DFT results

orthorhombic Y12Ni5Si2 (Imm2); r2SCAN; formation energy: -0.37 eV/atom
tetragonal CaMoF6 (P4_2/nnm); r2SCAN+U (remark: the magnetic order is undecided); net magnetic moment: 0.00 μB/atom